Calculated properties

## amorphous InGaZnO4 of low density (5.24 g/cm³), Ga atom (bonded to 4 O; 3.77 Å from the defect) at an O vacancy holding one H (charge -1; as H on metal; the missing O was bonded to 2 Ga and 1 Zn; nearest metals Ga at 1.4 Å, Ga at 1.4 Å, Zn at 1.9 Å, Ga at 3.8 Å and In at 3.8 Å)
HSE06 on r²SCAN geometries results
remark: such values missed their lab check; a learned potential made the glass; metals trap two of the electrons, and in HSE06 such forms are almost never as stable as charge +1
NQCC C_Q for Ga-71: -15.8 MHz